First-principles data

adsorbate-free hexagonal La₂O₃(0001), surface O atom (bonded to 3 La, and to C of the adsorbate; 0.4 Å above the adsorbate-free surface's top heavy atom) beside intact adsorbed hexafluoroacetylacetone (enol), surface coverage 0.83 nm⁻² / r²SCAN ΔSCF on r²SCAN+rVV10 geometries (remark: its lab check passed, but had no case like this; the substrate's O line converged slowly) / ΔBE_initial(O 1s) vs. substrate peak 1.63 eV